DFT results

WMoN2 in Pmc21, -1.6% biaxial strain in the (010) plane by PBEsol => longest W bond length in the first coordination shell 2.171 Å, relative change in the (010) interplanar spacing 1.505 %
bismuth tungstate in Aea2, +1.6% strain applied along the [001] axis by PBEsol => longest W bond length in the first coordination shell 1.865 Å, mean ε_trans -0.254 %
ordered W0.5Mo0.5Ge0.5Si1.5 in Pm, under biaxial strain of +1% in the (001) plane by PBEsol => longest W bond length in the first coordination shell 2.707 Å, relative change in the (001) interplanar spacing -0.382 %
WMo in Cmme, +0.75% biaxial strain in the (001) plane by PBEsol => longest W bond length in the first coordination shell 2.740 Å, relative change in the (001) interplanar spacing -0.685 %
W2TiMoSe8 in Pmm2, under biaxial strain of +1% in the (010) plane by r2SCAN+D3(BJ) => longest W bond length in the first coordination shell 2.542 Å, relative change in the (010) interplanar spacing -0.434 %
NbWS4 in Cm, +2.4% strain applied along the [001] axis by PBE+D3(BJ) => longest W bond length in the first coordination shell 2.428 Å, mean ε_trans -0.399 %
WRe in Cmmm, under biaxial strain of -2% in the (100) plane by PBEsol => longest W bond length in the first coordination shell 2.696 Å, relative change in the (100) interplanar spacing 2.415 %
ferberite (iron tungstate) in P2/c, -1% strain applied along the [001] axis by PBEsol => longest W bond length in the first coordination shell 2.103 Å, mean ε_trans 0.303 %